MEAM (force field) gives Cu3Au-type Ni3Pt (+1.5% biaxial strain in the (001) plane, other dimensions held) (remark: without LO-TO splitting) a highest optical phonon frequency at Γ of 262 cm^-1.
r2SCAN0 gives GeSi2 (Imma) (-0.5% uniaxial strain along [010]) a calculated smallest direct gap of 2.371 eV.
MACE-MPA-0 (machine-learned potential) predicts that Cr4TiV (F-43m) (remark: without LO-TO splitting) has a highest optical phonon frequency at Γ of 316 cm^-1.
DFT (PBEsol) predicts that AlGa3NP2Sb (Pmm2) has a V/N of 18.8 Å3/atom.
PET-MAD-S 1.6 (machine-learned potential) predicts that MgSe6Sr5 (C2/m) has an elastic Debye temperature θD of 281.7 K.
vdW-DF-cx predicts that GeLa2Ni3 (R-3m) (remark: doubtful: it includes the strain energy of another functional's geometry) has a ΔEf of -0.46 eV/atom.
WC gives CGeSi6 (P3m1) (+1% biaxial strain in the (0001) plane) a density of states within about 0.2 eV of the Fermi energy of 0.095 states/eV per atom.
DFT (PBEsol) gives Al2GaIn3P6 (C2/m) a softest optical mode frequency at q = 0 (negative if unstable) of 86.26 cm^-1.
r2SCAN0 gives chalcopyrite CdP2Si (-1% biaxial strain in the (100) plane) a calculated smallest direct gap of 2.723 eV. As measured, unstrained CdP2Si (chalcopyrite, I-42d) has a smallest direct gap of 2.75 eV (300 K, A, B, C transitions unresolved, electroreflectance).
r2SCAN meta-GGA gives O4SiZr (I4_1/amd) (+4.5% biaxial strain in the (110) plane) a cell length a of 6.607 angstrom, a c-axis length of 6.258 angstrom, a mass density of 4.478 g cm⁻³, a mean nearest-neighbor separation of 1.726 angstrom, a min. O–1NN distance of 1.644 angstrom and a first-shell O bond distance (max.) of 1.644 angstrom. As measured, unstrained O4SiZr (zircon, I41/amd) has a = 6.607 Å (X-ray diffraction). As measured, unstrained O4SiZr (α, I41/amd) has a density of 4.7 g/cm³.
r2SCAN meta-GGA predicts that Al4Cu4Mo3V (I4mm) (at 8 GPa) has a relative volume change of -4.343 %.
DFT (PBEsol) gives Cs2KRbSe2 (P-4m2) (on the lattice of Cs2KRbTe2) a calculated VBM–CBM gap of 1.50 eV.
r2SCAN+rVV10 predicts that HfS3Se3V2 (P3m1) (on the lattice of HfSn2S3Se3) has a density of states within about 0.2 eV of the Fermi energy of 0.475 states/eV per atom, a spin polarisation near the Fermi level of 77.73 % and a maximum site-projected spin moment of 1.560 Bohr magnetons.
SevenNet-0 (machine-learned potential) gives In2B3As2Sb3 (R3m) a V/N of 21.5 Å3/atom.
MS2 predicts that Al3RhSn2Y3 (P-62m) has a ΔEf of -0.81 eV/atom.
PET-OMat-S (machine-learned potential) predicts that Ca4TaNbAs6 (C2) (remark: without LO-TO splitting) has a highest optical phonon frequency at Γ of 258 cm^-1.